Calculations on the reaction MoO2Cl2 → MoO2Cl* + Cl* at a full inhibitor layer of benzaldehyde (bound by benzaldehyde → C7H5O* + ½ H2; 2.0 per nm²) on bare Mo(110) (1.54 nm² cell, gas at 10 Pa) with transition-state theory on rev-vdW-DF2//r²SCAN+rVV10 (remark: not checked against measurements; the inhibitors move aside, over an unknown barrier; the product can fall back, so it assumes a further step that takes 1 s; with estimated vibrations) yield a log10 of the net rate per site in s⁻¹, ignoring competing reactions (250 °C) of -9.6, a log10 of the net rate per site in s⁻¹, ignoring competing reactions (400 °C) of -7.5 and a log10 of the net rate per site in s⁻¹, ignoring competing reactions (550 °C) of -7.2. Calculations on B2H6 on hydroxylated h-La2O3(0001) (10.0 OH/nm²) (coverage 0.83 per nm², reacted: 1 of its B on 1 O, 1 of its H on 1 La, rearranged, and in the adsorbate 1 B-H bond opened, and in the surface 1 O-H bond opened and 1 O-H bond formed) with rev-vdW-DF2//r²SCAN+rVV10 (remark: not checked against measurements; one of several forms of this termination; the surface is metastable, as it has a lower form; other products may be lower) yield a reactive adsorption energy from the gas (negative if exothermic) of -1.65 eV.